First-principles data

Formula	Space group	Functional	Magnetic moment per atom [μB per atom]
Th2MgN2S2	No. 166	DFT (r2SCAN)	0.00
Bi3Pd3Cs2	No. 187	DFT (PBEsol)	0.00